First-principles data

| Compound | Case | Theory | Remark | Result |
|---|---|---|---|---|
| decomposition of surface-bound CCO to surface-bound C2 and oxygen adatom on W(110) | - | harmonic transition-state theory on r2SCAN+rVV10//rev-vdW-DF2 | the same calculation in rev-vdW-DF2 missed its lab check on barriers | log10 of the forward rate constant in s⁻¹ at 200 °C 6.2; log10 of the forward rate constant in s⁻¹ at 300 °C 7.3; log10 of the forward rate constant in s⁻¹ at 400 °C 8.1; log₁₀(k_−1/s⁻¹), reverse step, per site with θ = 1 for each reacting adsorbate, T = 300 °C -14.8 |
| gas-phase dissociative ionization e⁻ + Rh(cod) → Rh⁺ + cod + 2 e⁻ | cod: 1,5-cyclooctadiene | ωB97M-V//ωB97X-D3(BJ) | not checked against measurements; far from the other functionals; an atom's spin-orbit lowering may be too small | thermodynamic threshold (T = 0 K) 9.85 eV |
| OH-covered Cu2O(100) (5.6 bridging OH per nm²), a model for native Cu oxide | reaction Ru(tmm)(CO)3 → Ru(tmm)(CO)2* + CO (Ru(tmm)(CO)3 = tricarbonyl(trimethylenemethane)ruthenium) at a full inhibitor layer of bis(dimethylamino)dimethylsilane (bound by SiMe2(NMe2)2 + H* → SiC4H12N* + C2H7N; 1.4 per nm²), less one molecule per cell,, 1.43 nm² cell | rev-vdW-DF2//r2SCAN+rVV10 | not checked against measurements; an unconfirmed saddle | transition-state energy relative to the separated reactants 0.75 eV; energy barrier with respect to the adsorbed state 1.32 eV; ΔETS, inhibited minus uninhibited surface, each at its best site -0.17 eV |
| initially bare Pt(111), after adsorbing 5.0 I per nm² | removal of one surface atom as Pt(g), 0.80 nm² cell | rev-vdW-DF2//r2SCAN+rVV10 | not checked against measurements; an upper bound | removal energy at the easiest site found, with any ligands taken from the surface 6.32 eV |